HSE predicts that a 2D sheet of PtZrTiS6 has an electron affinity of 5.01 eV. WC predicts that a 2D sheet of In2SeS (remark: doubtful) has an electron affinity of 4.57 eV. PW91 predicts that a 2D sheet of CdI2 (ε_biax = +2% in plane) has an electron affinity of 4.06 eV. PW91 predicts that a sheet of GaS (on the lattice of GaSe) has an electron affinity of 4.85 eV. HSE gives a 2D sheet of Hf2TiSnS8 an electron affinity of 5.49 eV. GGA-PBEsol predicts that a 2D sheet of WMoO6 (remark: doubtful) has an electron affinity of 7.57 eV. WC predicts that a sheet of Al2SeS (remark: doubtful) has an electron affinity of 4.03 eV. GGA-PBEsol predicts that a 2D sheet of BiSbS3 has an electron affinity of 5.02 eV. rSCAN predicts that a 2D sheet of GaSe has an electron affinity of 3.68 eV. GGA-PBEsol gives a sheet of GeSn3O4 an electron affinity of 2.78 eV. HSE06@PBE predicts that a 2D sheet of Sn2GeCdO4 (remark: doubtful) has an electron affinity of 2.93 eV. revPBE gives a 2D sheet of MoS2 (ε_biax = -0.8% in plane) an electron affinity of 3.87 eV.